Computed values

Calculations on La substituting for Ti (14-fold site) in Ti (P6/mmm) (11.1% La) with PBEsol+DMFT yield a largest lasting magnetic moment of any d shell in the paramagnetic regime of 0.232 Bohr magnetons and a highest instantaneous on-site magnetic moment of the d electrons of 1.700 Bohr magnetons.
Calculations on a substitutional manganese impurity at the chromium site in orthorhombic CrPtPdNi (F222) (1 in every 8 substituted) with PBEsol+DMFT yield a largest lasting magnetic moment of any d shell in the paramagnetic regime of 3.734 Bohr magnetons and a highest instantaneous on-site magnetic moment of the d electrons of 3.867 Bohr magnetons.
Calculations on S substituting for O (4-fold site) in perovskite YTiO3 (Pnma) (1 in 24) with PBEsol+DMFT yield a largest lasting magnetic moment of any d shell in the paramagnetic regime of 0.893 Bohr magnetons and a highest instantaneous on-site magnetic moment of the d electrons of 1.363 Bohr magnetons.
Calculations on a substitutional tin impurity at the aluminum site (next to 6 Al, 4 Co and 4 Cu) in tetragonal RuCoCu2Al4 (P4mm) (1 in every 16 substituted) with PBEsol+DMFT yield a largest lasting magnetic moment of any d shell in the paramagnetic regime of 0.245 Bohr magnetons and a highest instantaneous on-site magnetic moment of the d electrons of 1.338 Bohr magnetons.
With PBEsol+DMFT, we obtain for a substitutional osmium impurity at the iron site in tetragonal Mn6FePt (P4/mmm) (1 in every 4 substituted) a largest lasting magnetic moment of any d shell in the paramagnetic regime of 1.981 Bohr magnetons and a highest instantaneous on-site magnetic moment of the d electrons of 2.734 Bohr magnetons.
With PBEsol+DMFT, we obtain for Mg2CrCo3S8 (R-3m) (remark: not the ground state) a largest lasting magnetic moment of any d shell in the paramagnetic regime of 3.087 Bohr magnetons and a highest instantaneous on-site magnetic moment of the d electrons of 3.307 Bohr magnetons.
Calculations on the (010) face of orthorhombic SrRh2B2 (Fddd) (4.7 Å thick) with PBEsol+DMFT yield a largest lasting magnetic moment of any d shell in the paramagnetic regime of 0.038 Bohr magnetons, a highest instantaneous on-site magnetic moment of the d electrons of 1.193 Bohr magnetons and a QP mass enhancement of 1.039.
Calculations on In substituting for Sn in NiCuSn2 (P-3m1) (1 in 18) with PBEsol+DMFT yield a largest lasting magnetic moment of any d shell in the paramagnetic regime of 0.049 Bohr magnetons and a highest instantaneous on-site magnetic moment of the d electrons of 0.947 Bohr magnetons.
With PBEsol+DMFT, we obtain for tetragonal Fe4Pt4Ni (I4/mmm) a largest lasting magnetic moment of any d shell in the paramagnetic regime of 2.457 Bohr magnetons and a highest instantaneous on-site magnetic moment of the d electrons of 2.740 Bohr magnetons.
Calculations on a substitutional iridium impurity at the cobalt site (site 3 of 3) in tetragonal Mn3Co5Ni2 (P4/mmm) (with 20% iridium) with PBEsol+DMFT (remark: not the ground state) yield a largest lasting magnetic moment of any d shell in the paramagnetic regime of 2.970 Bohr magnetons and a highest instantaneous on-site magnetic moment of the d electrons of 3.279 Bohr magnetons.
Calculations on tetragonal Co2ZnSi (P4/mmm) with PBEsol+DMFT yield a largest lasting magnetic moment of any d shell in the paramagnetic regime of 0.163 Bohr magnetons, a highest instantaneous on-site magnetic moment of the d electrons of 1.311 Bohr magnetons and a QP mass enhancement of 1.430.
Calculations on the (10-10) face of hexagonal Fe3In (P63/mmc) (9.3 Å thick) with PBEsol+DMFT yield a largest lasting magnetic moment of any d shell in the paramagnetic regime of 2.393 Bohr magnetons and a highest instantaneous on-site magnetic moment of the d electrons of 2.666 Bohr magnetons.
Calculations on NbRu2Al (Fm-3m) with PBEsol+DMFT yield a largest lasting magnetic moment of any d shell in the paramagnetic regime of 0.087 Bohr magnetons and a highest instantaneous on-site magnetic moment of the d electrons of 1.649 Bohr magnetons.
Calculations on the neutral zirconium vacancy (next to 8 Rh) in tetragonal Zr3RuRh2 (P4/mmm) (cell size N_atoms = 24) with PBEsol+DMFT yield a largest lasting magnetic moment of any d shell in the paramagnetic regime of 0.088 Bohr magnetons and a highest instantaneous on-site magnetic moment of the d electrons of 1.478 Bohr magnetons.
Calculations on a (100) surface slab of iridium monoboride (approximately 8 Å thick, with Co on the outermost Ir sites) with PBEsol+DMFT yield a largest lasting magnetic moment of any d shell in the paramagnetic regime of 0.430 Bohr magnetons, a highest instantaneous on-site magnetic moment of the d electrons of 1.498 Bohr magnetons and a QP mass enhancement of 1.409.
With PBEsol+DMFT, we obtain for tetragonal Ta3Nb4 (I4/mmm) a largest lasting magnetic moment of any d shell in the paramagnetic regime of 0.149 Bohr magnetons, a highest instantaneous on-site magnetic moment of the d electrons of 1.740 Bohr magnetons and a QP mass enhancement of 1.074.
With PBEsol+DMFT, we obtain for a substitutional nickel impurity at the vanadium site (site 1 of 3) in monoclinic pentavanadium octasulfide (C2/m) (1 in every 10 substituted) a largest lasting magnetic moment of any d shell in the paramagnetic regime of 1.757 Bohr magnetons and a highest instantaneous on-site magnetic moment of the d electrons of 2.290 Bohr magnetons.
With PBEsol+DMFT, we obtain for As substituting for Sn in Sn2TiO4 (P42/mbc) (1 in 8) (remark: doubtful: the result may have an error that comes from the set-up or the analysis) a largest lasting magnetic moment of any d shell in the paramagnetic regime of 0.033 Bohr magnetons and a highest instantaneous on-site magnetic moment of the d electrons of 1.090 Bohr magnetons.
Calculations on a substitutional molybdenum impurity at the strontium site (12-fold site) in Ruddlesden–Popper Sr3Ti2O7 (I4/mmm) (with 16.7% molybdenum) with PBEsol+DMFT yield a largest lasting magnetic moment of any d shell in the paramagnetic regime of 1.947 Bohr magnetons and a highest instantaneous on-site magnetic moment of the d electrons of 2.260 Bohr magnetons.
With PBEsol+DMFT, we obtain for Se substituting for Cl (2-fold site) in NbCl3I (C2/m) (1 in 18) a largest lasting magnetic moment of any d shell in the paramagnetic regime of 0.568 Bohr magnetons and a highest instantaneous on-site magnetic moment of the d electrons of 1.645 Bohr magnetons.
Calculations on a neutral sulfur-on-molybdenum antisite (site 1 of 4) in orthorhombic ordered MoS0.5Te1.5 (Pmm2) (cell size N_atoms = 24) with PBEsol+DMFT yield a largest lasting magnetic moment of any d shell in the paramagnetic regime of 0.529 Bohr magnetons and a highest instantaneous on-site magnetic moment of the d electrons of 1.862 Bohr magnetons.
With PBEsol+DMFT, we obtain for Y2Cr3Al (R-3m) a largest lasting magnetic moment of any d shell in the paramagnetic regime of 0.991 Bohr magnetons, a highest instantaneous on-site magnetic moment of the d electrons of 2.333 Bohr magnetons and a QP mass enhancement of 1.686.
Calculations on the (11-20) surface of ScMoO2 (R-3m) (7.6 Å film) with PBEsol+DMFT yield a largest lasting magnetic moment of any d shell in the paramagnetic regime of 0.823 Bohr magnetons, a highest instantaneous on-site magnetic moment of the d electrons of 1.981 Bohr magnetons and a QP mass enhancement of 1.592.
With PBEsol+DMFT, we obtain for a substitutional antimony impurity at the nickel site (site 2 of 2) in rhombohedral CaNi4O8 (R-3m) (1 in every 8 substituted) a largest lasting magnetic moment of any d shell in the paramagnetic regime of 1.809 Bohr magnetons and a highest instantaneous on-site magnetic moment of the d electrons of 1.863 Bohr magnetons.
Calculations on Cd substituting for Ti in Ti2Ag (I4/mmm) (5.56% Cd) with PBEsol+DMFT yield a largest lasting magnetic moment of any d shell in the paramagnetic regime of 0.171 Bohr magnetons and a highest instantaneous on-site magnetic moment of the d electrons of 1.702 Bohr magnetons.
With PBEsol+DMFT, we obtain for the neutral cadmium vacancy in tetragonal TiHg2Cd (P4/mmm) (cell size N_atoms = 32) a largest lasting magnetic moment of any d shell in the paramagnetic regime of 1.122 Bohr magnetons and a highest instantaneous on-site magnetic moment of the d electrons of 2.070 Bohr magnetons.
Calculations on MnFePtNi3 (P4mm) with PBEsol+DMFT yield a largest lasting magnetic moment of any d shell in the paramagnetic regime of 3.360 Bohr magnetons and a highest instantaneous on-site magnetic moment of the d electrons of 3.554 Bohr magnetons.
Calculations on Ga substituting for Ni in a sheet of Sn2NiF6 (1 in 4) with PBEsol+DMFT yield a largest lasting magnetic moment of any d shell in the paramagnetic regime of 1.944 Bohr magnetons and a highest instantaneous on-site magnetic moment of the d electrons of 1.961 Bohr magnetons.
Calculations on a neutral Sc vacancy (next to 4 Co, 6 Sc and 4 Zn) in Sc3CoZn2 (P4/mmm) (24-atom cell) with PBEsol+DMFT yield a largest lasting magnetic moment of any d shell in the paramagnetic regime of 0.303 Bohr magnetons and a highest instantaneous on-site magnetic moment of the d electrons of 1.453 Bohr magnetons.
Calculations on tetragonal RuPtCuAl6 (P4mm) with PBEsol+DMFT yield a largest lasting magnetic moment of any d shell in the paramagnetic regime of 0.078 Bohr magnetons, a highest instantaneous on-site magnetic moment of the d electrons of 1.350 Bohr magnetons and a QP mass enhancement of 1.026.
Calculations on RuAu2O5 (I4mm) with PBEsol+DMFT yield a largest lasting magnetic moment of any d shell in the paramagnetic regime of 0.000 Bohr magnetons, a highest instantaneous on-site magnetic moment of the d electrons of 1.513 Bohr magnetons and a QP mass enhancement of 1.008.
With PBEsol+DMFT, we obtain for the (110) face of cubic RhCoZnSn (F-43m) (4.3 Å thick) a largest lasting magnetic moment of any d shell in the paramagnetic regime of 1.075 Bohr magnetons, a highest instantaneous on-site magnetic moment of the d electrons of 1.597 Bohr magnetons and a QP mass enhancement of 3.191.